| Crystal | System | Theory | Remark | Isotropic component of the ¹⁷O hyperfine tensor [MHz] | Oxygen-17 principal hyperfine parameter A of smallest magnitude [MHz] | Principal ¹⁷O hyperfine coupling constant of intermediate magnitude [MHz] | Largest-magnitude principal value of the ¹⁷O hyperfine tensor [MHz] |
|---|---|---|---|---|---|---|---|
| amorphous In-Ga-O with In:Ga = 1:2 | O atom (neighbours Ga at 1.85 Å (which has 4 O), Ga at 1.87 Å (4 O), In at 2.37 Å (5 O); 2.79 Å from the defect) at an O vacancy (charge +1; the missing O was bonded to 1 In and 2 Ga; nearest metals Ga at 1.6 Å, In at 1.8 Å, Ga at 2.6 Å, Ga at 3.3 Å and In at 3.4 Å) | LAK on r2SCAN geometries | not checked against measurements; a learned potential made the glass; this form is never the stable one in HSE06 | -72.6 | -63.2 | -63.5 | -91.2 |
| amorphous mixed oxide of indium, gallium and zinc in the atomic proportions 1:1:2 | O atom (neighbours Zn at 2.02 Å (which has 4 O), Zn at 2.05 Å (4 O), Zn at 2.07 Å (5 O), In at 2.11 Å (5 O); 2.41 Å from the defect) at an O vacancy with one H 4.0 Å away (charge 0; as H on metal; the missing O was bonded to 2 In and 2 Zn; the metals nearest to the vacant site are Ga at 1.8 Å, In at 2.0 Å, Zn at 2.1 Å, Zn at 2.8 Å and Zn at 3.3 Å) | DFT (r2SCAN) | not checked against measurements; a learned potential made the glass; this form is never the stable one in HSE06 | -24.5 | -14.6 | -15.0 | -43.8 |
| amorphous Ga-Zn-O with Ga:Zn = 2:1 | O atom (neighbours Ga at 1.83 Å (which has 4 O), Ga at 1.83 Å (3 O), Zn at 1.97 Å (4 O); 2.88 Å from the defect) at an O vacancy (charge +1; the missing O was bonded to 2 Ga and 1 Zn; nearest metals Ga at 1.9 Å, Zn at 2.5 Å, Zn at 2.9 Å, Ga at 3.2 Å and Ga at 3.5 Å) | DFT (r2SCAN) | not checked against measurements; a learned potential made the glass; this form is never the stable one in HSE06 | -76.0 | -62.0 | -62.0 | -104 |
| amorphous InGaZnO$_{4}$ with a low mass density of 4.75 g cm⁻³ | O atom (neighbours Zn at 1.88 Å (which has 3 O), Zn at 1.95 Å (4 O), In at 2.10 Å (3 O); 4.09 Å from the defect) at an O vacancy holding one H (charge 0; as H on metal; the missing O was bonded to 2 In and 1 Zn; nearest metals In at 2.1 Å, Zn at 2.2 Å, In at 2.4 Å, Ga at 3.1 Å and Ga at 3.8 Å) | DFT (r2SCAN) | not checked against measurements; a learned potential made the glass; it may ionize in a larger cell; this form is never the stable one in HSE06 | -98.0 | -84.0 | -85.0 | -126 |
| amorphous Ga-Zn oxide (Ga:Zn = 1:1) | O atom (neighbours Ga at 1.85 Å (which has 4 O), Ga at 1.86 Å (3 O), Zn at 1.91 Å (4 O); 2.82 Å from the defect) at an O vacancy holding one H (charge 0; as H on metal; the missing O was bonded to 1 Ga and 2 Zn; nearest metals Ga at 1.7 Å, Zn at 2.0 Å, Zn at 2.1 Å, Ga at 2.9 Å and Zn at 3.3 Å) | LAK on r2SCAN geometries | not checked against measurements; a learned potential made the glass; it may ionize in a larger cell; this form is never the stable one in HSE06 | -90.0 | -84.0 | -84.0 | -102 |
| amorphous Ga-Zn oxide (Ga:Zn = 1:5) | O atom (neighbours Zn at 1.94 Å (which has 4 O), Zn at 1.96 Å (3 O), Zn at 1.99 Å (4 O), Zn at 1.99 Å (4 O); 2.91 Å from the defect) at an O vacancy holding one H (charge 0; as H on metal; the missing O was bonded to 4 Zn; nearest metals Zn at 2.0 Å, Zn at 2.0 Å, Zn at 2.1 Å, Zn at 2.3 Å and Zn at 3.5 Å) | LAK on r2SCAN geometries | not checked against measurements; a learned potential made the glass; it may ionize in a larger cell; this form is never the stable one in HSE06 | -53.9 | -47.6 | -47.8 | -66.2 |